Within r2SCAN+rVV10, polar o-HfO<sub>2</sub> co-doped on the cation sublattice with La (12.5%) and Ta (12.5%) (stress-free, one quasi-random Hf24La4Ta4O64 cell, uniform polarization reversal with the polar and spacer layers swapping roles) (remark: the polar phase is strongly distorted) is found to have a volume per cation site (at the transition state) of 36.51 Å³ and a computed band gap (at the transition state) of 4.51 eV. the CH<sub>2</sub>⁻ + CH<sub>2</sub>F fragmentation channel in DEA to gaseous CH<sub>2</sub>FCH<sub>2</sub> (parent molecule: 2-fluoroethyl radical) was studied in r2SCAN-D4//ωB97X-D3(BJ) (remark: not checked against measurements), where its thermochemical threshold energy at 0 K equals 3.54 eV. the gas-phase ion-pair formation e⁻ + TeCl(SMe) → TeCl⁻ + SMe⁺ + e⁻ was studied in CCSD(T)//ωB97X-D3(BJ) (remark: not checked against measurements), where its thermochemical threshold energy at 0 K equals 9.08 eV. Within HISS + one-dimensional multiphonon theory with HSE06 coupling, F on C's site next to a vacancy of Si in 4H-SiC (P63mc) (on the hexagonal site of Si and the quasi-cubic site of C, net spin 1 μB at charge -2 and 0 μB at charge -3, in a metastable form at charge -3) (remark: such values missed their lab check badly, and real capture can be far faster) is found to have a direct multiphonon capture cross-section at 300 K (electron capture at charge -2) of 1.4e-20 cm².